First-principles data

Crystal	Symmetry	Theory	Largest atomic moment [μB]	Magnetisation [T]	Lead of parallel spins over the best other order [meV per magnetic atom]
CuPd2O3	Cccm	r2SCAN+U	0.64	0.00	-34